{"formula": "2H-YCuO2", "sg": "P63/mmc", "case": "Sc substituting for Y, 1 in 8", "xc": "r²SCAN", "lattice constant a [Å]": 3.495, "lattice constant c [Å]": 11.33, "mean distance from the doped site to its 6 nearest neighbours [Å]": 2.164, "change in volume per atom [%]": -2.156}
{"formula": "Ba2PN3", "sg": "P-1", "case": "point defect Pb_Ba (11-fold site), substitution level 1/12", "xc": "HSE", "substitution energy [eV]": 2.9}
{"formula": "ScGaAl", "sg": "P-6m2", "case": "point defect Ta_Sc, substitution level 1/12", "xc": "DFT-LDA", "density of states within about 0.4 eV of the Fermi level [states/eV per atom]": 0.371}
{"formula": "hexagonal-diamond Ge", "sg": "P63/mmc", "xc": "GFN1-xTB (tight binding)", "density of states within about 0.4 eV of the Fermi level [states/eV per atom]": 0.092}
{"formula": "LaCN2F", "sg": "P21/m", "case": "(110) surface, 6.3 Å film", "xc": "GGA-PBEsol", "surface energy [J/m²]": 0.5}
{"formula": "ScSb3Se4Te2", "sg": "P1", "case": "point defect Vac_Sb⁰ (site 3 of 3), relative to the pure elements, supercell of 30 atoms", "xc": "r2SCAN+D3(BJ)", "formation energy [eV]": 1.8}
{"formula": "In2Ga2PAs3", "sg": "Cmm2", "case": "point defect Ge_In, substitution level 1/8", "xc": "HSE", "computed widest gap near the Fermi level [eV]": 0.624, "computed gap between filled and empty levels [eV]": 0.000}
{"formula": "TiSiC2", "sg": "P3m1", "case": "point defect Al_Si, substitution level 1/9", "xc": "rSCAN", "computed widest gap near the Fermi level [eV]": 1.307, "computed gap between filled and empty levels [eV]": 0.000}
{"formula": "CsAgS3", "sg": "C2/c", "case": "(001) surface, 10.3 Å film", "xc": "r²SCAN", "computed band gap [eV]": 1.8}
{"formula": "RhPtPd4", "sg": "C2/m", "xc": "GGA-PBEsol", "density of states within about 0.4 eV of the Fermi level [states/eV per atom]": 1.802, "shear modulus (Hill average) [GPa]": 59.79, "Young's modulus (Hill average) [GPa]": 165.0, "Poisson's ratio (Hill average)": 0.380, "longitudinal speed of sound in a polycrystal [km/s]": 4.729, "transverse speed of sound in a polycrystal [km/s]": 2.081}
{"formula": "Mn4FeNi5", "sg": "P4/mmm", "case": "(101) surface, 10.7 Å film", "xc": "r2SCAN+rVV10", "remark": "doubtful: it includes the strain energy of another functional's geometry", "surface energy [J/m²]": 2.5}
{"formula": "Ti2Pt6CuAg3", "sg": "Cm", "xc": "EAM (force field)", "remark": "doubtful: it relaxed to a cell whose proportions differ from the given one's by over 8%", "bulk modulus [GPa]": 198}
{"formula": "ZrPd3", "sg": "Pm-3m", "xc": "revTPSS", "remark": "doubtful: the average over energy may be far from the value at the Fermi level itself, and can even change the other way", "density of states within about 0.4 eV of the Fermi level [states/eV per atom]": 0.718}
{"formula": "Na3Ca2BiO6", "sg": "Fddd", "case": "neutral Ca interstitial, 24-atom cell, from the pure elements", "xc": "WC", "formation energy [eV]": -2.7}
{"formula": "Pd7Ag6", "sg": "R-3m", "xc": "GGA-PBEsol", "lowest optical phonon at the zone centre (negative if imaginary) [cm⁻¹]": 32.52}
{"formula": "Ga2NAs", "sg": "R3m", "case": "(11-20) surface, 3.6 Å film", "xc": "GGA-PBEsol", "computed band gap [eV]": 2.0}
{"formula": "Fr5AuBr4", "sg": "Fmmm", "case": "point defect Se_Br (site 2 of 2), substitution level 1/12", "xc": "GGA-PBEsol", "remark": "doubtful: it relaxed to a cell whose proportions differ from the given one's by over 8%", "net spin moment of the cell [μB]": 1, "largest spin moment on one atom [μB]": 0.792}
{"formula": "MnWIr6", "sg": "P-6m2", "xc": "PET-OMat-S (machine-learned potential)", "remark": "not the ground state", "bulk modulus [GPa]": 284}
{"formula": "MgZnGa4O8", "sg": "C2/m", "case": "point defect Vac_Ga⁰ (4-fold site), relative to the pure elements, supercell of 28 atoms", "xc": "GGA-PBEsol", "formation energy [eV]": 8.9}
{"formula": "hafnium lead carbide", "sg": "P6_3/mmc", "case": "point defect N_C, substitution level 1/8", "xc": "SevenNet-l3i5 (machine-learned potential)", "substitution energy [eV]": -1.4}
{"formula": "VFeF6", "sg": "R-3", "case": "Ni substituting for Fe, 1 in 4", "xc": "GGA-PBEsol", "density of states within about 0.4 eV of the Fermi level [states/eV per atom]": 0.545, "spin polarisation near the Fermi level [%]": -99.98, "net spin moment of the cell [μB]": 10, "largest spin moment on one atom [μB]": 3.766}
{"formula": "CaAu2Zn5", "sg": "Immm", "xc": "vdW-DF3-opt2", "density of states within about 0.2 eV of the Fermi level [states/eV per atom]": 0.377}
{"formula": "ThPtAl", "sg": "P31m", "case": "neutral Pt vacancy (9-fold site), 54-atom cell", "xc": "r²SCAN", "density of states within about 0.4 eV of the Fermi level [states/eV per atom]": 0.477}
{"formula": "ZrNiGe", "sg": "Pnma", "case": "(001) facet, t_film = 7.3 Å", "xc": "HSE", "computed band gap [eV]": 0.0}
{"formula": "MgHgZn2S4", "sg": "I-42m", "case": "point defect Sb_S, substitution level 1/16", "xc": "MACE-MPA-0 (machine-learned potential)", "substitution energy [eV]": 2.5}
{"formula": "La2Cu9Mn3P7", "sg": "P-6", "case": "Te substituting for P (next to 3 Cu and 6 Mn), 1 in 14", "xc": "HSE", "remark": "not the ground state", "net spin moment of the cell [μB]": 28.9, "largest spin moment on one atom [μB]": 4.329}
{"formula": "ZrTaN3", "sg": "Pnma", "xc": "PET-MAD-S 1.6 (machine-learned potential)", "lowest optical phonon at the zone centre (negative if imaginary) [cm⁻¹]": 73.41}
{"formula": "Ti6CuGa2", "sg": "P-62m", "case": "Mg substituting for Ti (12-fold site), 1 in 18", "xc": "BEEF-vdW", "remark": "doubtful: it includes the strain energy of another functional's geometry", "substitution energy [eV]": 0.3}
{"formula": "CuPd6AuSn4", "sg": "P-3m1", "case": "(10-10) facet, t_film = 7.8 Å", "xc": "GGA-PBEsol", "remark": "doubtful", "density of states within about 0.2 eV of the Fermi level [states/eV per atom]": 0.462}
{"formula": "Sc3RhCu2", "case": "(10-10) thin film, parent-cubic {211} orientation, thickness of about 8 Å, with replacement of the outermost copper by gold", "xc": "HSE", "computed band gap [eV]": 0.0}
{"formula": "Ti3Nb2Ge3", "sg": "P63/mcm", "case": "neutral Nb-on-Ge antisite, 32-atom cell, from the pure elements", "xc": "PET-MAD-S 1.6 (machine-learned potential)", "formation energy [eV]": 3.0}
{"formula": "La3GaO", "sg": "P4/mmm", "case": "point defect H_i⁰, relative to the pure elements, supercell of 25 atoms", "xc": "MACE-MPA-0 (machine-learned potential)", "remark": "doubtful: it relaxed to a cell whose proportions differ from the given one's by over 8%", "formation energy [eV]": -0.6}